{"compound": "HoAuS2", "space_group": "P3m1", "method": "r2SCAN+rVV10", "remark": "4f levels left out", "calculated bandgap energy [eV]": 1.22}
{"compound": "Bi2O2Se", "space_group": "I4/mmm, tetragonal", "method": "HSEsol", "calculated bandgap energy [eV]": 1.15}